First-principles data

We ran r2SCAN+rVV10 on BiInO2 (R-3m, no. 166) and found that its shear modulus is 41 GPa and its Young's modulus is 112 GPa.
We ran r²SCAN on Sr5Ti8Sn3O24 (Pmm2, no. 25) and found that its shear modulus is 40 GPa and its Young's modulus is 101 GPa.
We ran r²SCAN on CaCu2 (P63/mmc, no. 194) and found that its shear modulus is 23 GPa and its Young's modulus is 63 GPa.
We ran r²SCAN on HfNiSi (P-62m) and found that its shear modulus is 91 GPa and its Young's modulus is 235 GPa.
We ran r2SCAN+rVV10 on Ta2AsTe (P-6m2, no. 187) and found that its shear modulus is 92 GPa and its Young's modulus is 231 GPa.
We ran r²SCAN on delafossite AgScO2 and found that its shear modulus is 40 GPa and its Young's modulus is 109 GPa.
When HfTa2Cu (P4/nmm, no. 129) is calculated with r²SCAN, the shear modulus is 51.9 GPa and the Young's modulus is 141 GPa.
When LaMgVO5 (P21/c, no. 14) is calculated with r2SCAN+U, the shear modulus is 41 GPa and the Young's modulus is 105 GPa.
When In3GaSe3 (Pnnm, no. 58) is calculated with r²SCAN, the shear modulus is 17 GPa and the Young's modulus is 43 GPa.
When silver bismuth sulfide (C2/c, no. 15) is calculated with r²SCAN, the shear modulus is 13 GPa and the Young's modulus is 34 GPa.
We ran r²SCAN on Be8GeSi2As2Se7 (Pmm2, no. 25) and found that its shear modulus is 57 GPa and its Young's modulus is 139 GPa.
We ran r2SCAN+rVV10 on PbMo4Re2Se8 (P-1, no. 2) and found that its shear modulus is 41 GPa and its Young's modulus is 104 GPa.
When BeV4Se8 (F-43m) is calculated with r²SCAN, the shear modulus is 45 GPa and the Young's modulus is 110 GPa.
When SnMoO4 (P213, no. 198) is calculated with r²SCAN, the shear modulus is 17 GPa and the Young's modulus is 41 GPa.
When HgPd2Se3 (P-3m1, no. 164) is calculated with r²SCAN, the shear modulus is 20 GPa and the Young's modulus is 53 GPa.
When V2CoB3 (Cmcm) is calculated with r²SCAN, the shear modulus is 190 GPa and the Young's modulus is 463 GPa.
When HBO2 (Cc) is calculated with r²SCAN, the shear modulus is 75 GPa and the Young's modulus is 167 GPa.
When Ca3Bi2O8 (I41/a, no. 88) is calculated with r²SCAN, the shear modulus is 49 GPa and the Young's modulus is 127 GPa.
When MnPdPt2O6 (Cmmm) is calculated with r2SCAN+U, the shear modulus is 72 GPa and the Young's modulus is 194 GPa.
We ran r2SCAN+rVV10 on HfSnSe4 (P2/c, no. 13) and found that its shear modulus is 19 GPa and its Young's modulus is 47 GPa.
When Sr2WO5 (P212121, no. 19) is calculated with r2SCAN+U, the shear modulus is 51 GPa and the Young's modulus is 131 GPa.
When Na2PbNiO4 (C2/c) is calculated with r2SCAN+U, the shear modulus is 62 GPa and the Young's modulus is 155 GPa.
When W2CuGaAl4 (P42/mcm, no. 132) is calculated with r²SCAN, the shear modulus is 114 GPa and the Young's modulus is 279 GPa.
When Sc3TiB8 (Fmmm, no. 69) is calculated with r²SCAN, the shear modulus is 220 GPa and the Young's modulus is 489 GPa.